Calculated properties

Within r²SCAN+rVV10, a surface Si atom (bonded to 4 O, and to N of the adsorbate; 1.4 Å below the adsorbate-free surface's top heavy atom) beside intact adsorbed Hf(NEtMe)4 on dried amorphous SiO2, with strained, exposed Si and 1.4 free OH per nm² (coverage 0.69 per nm²) (remark: one small patch, and a learned potential made the glass; the surface is metastable, as it has a lower form; at best metastable, as a reacted form is lower) is found to have a shortest Si–O bond length of 1.68 Å, a longest Si-O bond distance of 1.91 Å and a length of the Si-N bond to the adsorbed species of 1.88 Å.
A vacancy of O in InGaZnO4 [P2/m] (with its cations ordered, on the O site with 3 In + 1 Zn neighbours at a mean 2.12 Å, net spin 1 μB at charge +1 and 0 μB at charge 0, in a metastable form at charge 0) was studied in HSE06 (remark: one charge is never the lowest (negative U); one vibration describes it poorly; such barriers missed their lab check, and real ones can be far lower), where its classical thermal barrier for electron capture from the 1D configuration-coordinate model, starting charge state +1 equals 0.04 eV, its non-radiative electron-capture barrier by Marcus theory, starting from charge state +1 equals 0.05 eV, its classical barrier for hole capture at charge state 0 (configuration-coordinate diagram) equals 0.46 eV and its hole capture barrier from Marcus theory (initial charge state 0) equals 0.48 eV.
The reaction Ga(OCH3)3* → Ga vacancy + Ga(OCH3)3(g) at a top Ga atom (originally bonded to 3 F and 2 O) on (010) surface of fluorinated β-Ga2O3, 11.6 F atoms/nm² (1.37 nm^2 surface supercell) was studied in rev-vdW-DF2//r²SCAN+rVV10 (remark: not checked against measurements; a state may be metastable; the surface is metastable, as it has a lower form), where its desorption energy of the volatile etch product equals 4.96 eV.
an epitaxial two-monolayer Ta film constrained to the in-plane lattice of its W(110) substrate was studied in PBEsol (remark: the added element's arrangement is assumed), where its WF equals 5.04 eV.
A C atom (bonded to H and 2 C; C-C 1.40 to 1.41 Å; one of 2 alike) of intact adsorbed ZrCp(NMe2)3 on clean α-Al2O3(0001) surface (coverage = 0.73/nm2) was studied in r²SCAN ΔSCF on r²SCAN+rVV10 geometries (remark: not checked against measurements; partly dissociated, with a bond stretched by over 18%; at best metastable, as a reacted form is lower), where its core-level C 1s binding-energy shift (relative to C bonded to H, 2 C and Zr in gaseous ZrCp(NMe2)3) equals -0.41 eV, its initial-state part of the C 1s shift (relative to C bonded to H, 2 C and Zr in gaseous ZrCp(NMe2)3) equals 0.48 eV and its final-state (screening) part of the C 1s shift (relative to C bonded to H, 2 C and Zr in gaseous ZrCp(NMe2)3) equals -0.89 eV.
An O atom (in CO; bonded to C) of reacted tricarbonyl(1,3-cyclohexadiene)ruthenium (split into C8H8O2Ru (on Ru) and CO (on Ru)) on bare Ru(0001) (coverage 0.99 per nm²) was studied in r²SCAN ΔSCF on r²SCAN+rVV10 geometries (remark: not checked against measurements; other products may be lower), where its core-level O 1s binding-energy shift (relative to O bonded to C in gaseous Ru(chd)(CO)3, after adding the adsorbate-free surface's work function) equals -3.82 eV, its initial-state part of the O 1s shift (relative to O bonded to C in gaseous Ru(chd)(CO)3, after adding the adsorbate-free surface's work function) equals -0.64 eV and its final-state (screening) part of the O 1s shift (relative to O bonded to C in gaseous Ru(chd)(CO)3, after adding the adsorbate-free surface's work function) equals -3.18 eV.
gaseous Al(CH3)2Cl (partial pressure 10 Pa in 100 Pa of N2) was studied in unimolecular rate theory on PBE0-D3(BJ) (remark: the same calculation in ωB97M-V missed its lab check on main-group rates; faster routes may be missing), where its log10 of the upper limit to the total single-step unimolecular decomposition rate in s⁻¹ at 100 °C equals -31.2, its log10 of the upper limit to the total single-step unimolecular decomposition rate in s⁻¹ at 200 °C equals -19.4, its log10 of the upper limit to the total single-step unimolecular decomposition rate in s⁻¹ at 300 °C equals -12.7, its log10 of the upper limit to the total single-step unimolecular decomposition rate in s⁻¹ at 400 °C equals -8.1 and its temperature at which the upper bound on the total single-step unimolecular decomposition rate constant reaches 0.01 s⁻¹ equals 615 °C.
Within binary-encounter-Bethe (BEB) theory on Hartree-Fock orbitals with an ωB97M-V threshold, gaseous BHEt2 (name: diethylborane) (remark: not checked against measurements) is found to have an electron-impact total ionization cross section (TICS) at 12 eV of 0.193 Å², an electron-impact total ionization cross section (TICS) at 15 eV of 1.26 Å², an electron-impact total ionization cross section (TICS) at 20 eV of 4.32 Å², an electron-impact total ionization cross section (TICS) at 30 eV of 8.88 Å², an electron-impact total ionization cross section (TICS) at 50 eV of 12.6 Å² and an electron-impact total ionization cross section (TICS) at 70 eV of 13.4 Å².
A Si atom (in C3H9Si; bonded to 3 C, and to O of the surface) of the adsorbed product of the step O-H* + SiMe3(NMe2) → O-SiMe3* + HNMe2 on a-HfO2 (6.7 OH/nm²) (coverage = 0.84/nm2) was studied in r²SCAN ΔSCF on r²SCAN+rVV10 geometries (remark: its lab check passed, but had no case like this; one small patch, and a learned potential made the glass; the product may have lower forms), where its BE(Si 2p3/2) relative to E_vac of the surface prior to adsorption (single-line experimental calibration) equals 105.13 eV.
Within harmonic transition-state theory on rev-vdW-DF2, detachment of acac from BH in BHOC(CH3)(CHC(CH3)(O))* on Mo(110), with both fragments remaining adsorbed (acac: acetylacetonate) (remark: this method missed its lab check on barriers) is found to have a log10 of the forward rate constant in s⁻¹ at 200 °C of 3.4, a log10 of the forward rate constant in s⁻¹ at 300 °C of 5.1, a log10 of the forward rate constant in s⁻¹ at 400 °C of 6.2 and a log₁₀(k_−1/s⁻¹), reverse step, per site with θ = 1 for each reacting adsorbate, T = 300 °C of 3.1.
Within transition-state theory on r²SCAN+rVV10, the reaction imidazole → N2C3H3* + H* (by N-H scission, opening one of the surface's Si-N bonds) on amorphous Si3N4 with surface densities of 4.3 NH2 and 4.3 NH per nm² (supercell area 1.16 nm², p_gas = 10 Pa) (remark: this method missed its lab check on sticking probabilities; its edge-sharing tetrahedra may be unusually reactive; one patch of a glass that a learned potential made; the product can fall back, so it assumes a further step that takes 1 s; the slab has a lower form) is found to have a log10 of the site-normalized net reaction rate in s⁻¹ at 150 °C, with competing channels neglected of -4.5, a log10 of the site-normalized net reaction rate in s⁻¹ at 250 °C, with competing channels neglected of -6.1, a log10 of the site-normalized net reaction rate in s⁻¹ at 350 °C, with competing channels neglected of -7.2 and a log10 of the site-normalized net reaction rate in s⁻¹ at 450 °C, with competing channels neglected of -8.0.
An ordered alloy with Zn substituting for 1 of 16 Si atoms in Si [Fd-3m] (neutral Si15Zn supercell, space group F-43m, (111)[11-2] shear, all other stress components relaxed) was studied in PBEsol, where its shear component of the Cauchy stress at an imposed shear strain of 21% equals 5.15 GPa, its shear component of the Cauchy stress at an imposed shear strain of 24.5% equals 5.40 GPa, its shear component of the Cauchy stress at an imposed shear strain of 28% equals 5.65 GPa, its shear component of the Cauchy stress at an imposed shear strain of 31.5% equals 5.62 GPa and its shear component of the Cauchy stress at an imposed shear strain of 35% equals 5.28 GPa.
Sn_3 cluster on graphene (best structure from the search, no reaction with the substrate) was studied in PBEsol (remark: the same calculation in r2SCAN+rVV10 missed its lab check), where its per-atom dissociation energy of the supported cluster into isolated adatoms equals 1.65 eV and its single-atom removal energy, referenced to an isolated adatom on the surface equals 2.85 eV.
Within PBE0-D3(BJ)//ωB97X-D3(BJ), the ionizing collision of an electron with a free RhI2 molecule producing RhI + I⁺ + 2e (remark: not checked against measurements; includes a large, rough spin-orbit shift; a ground state's spin is unsure) is found to have a reaction threshold energy from thermochemistry at 0 K of 12.47 eV.
Within harmonic transition-state theory on rev-vdW-DF2, the fragmentation of surface-bound Co(CO)3(NO) into surface-bound Co(CO)3 and NO on silicon-terminated CoSi2(111) with 16.1 predeposited silicon atoms per square nanometer (cell cross-section 1.12 nm^2) (remark: this method missed its lab check on clean surfaces' barriers) is found to have a log10 of the forward rate constant in s⁻¹ at 200 °C of 2.9, a log10 of the forward rate constant in s⁻¹ at 300 °C of 4.7, a log10 of the forward rate constant in s⁻¹ at 400 °C of 6.0, a log₁₀(k_−1/s⁻¹), reverse step, per site with θ = 1 for each reacting adsorbate, T = 300 °C of 8.0 and a base-10 logarithm of the reactive sticking coefficient at 300 °C of -7.2.
Within r²SCAN-D4//ωB97X-D3(BJ), the gas-phase ion-pair formation e⁻ + dmp → (CH3)2NCH2CH2CH⁺ (rearranged) + H⁻ + e⁻ (parent molecule: 3-dimethylaminopropyl radical) (remark: not checked against measurements) is found to have a reaction threshold energy from thermochemistry at 0 K of 8.30 eV.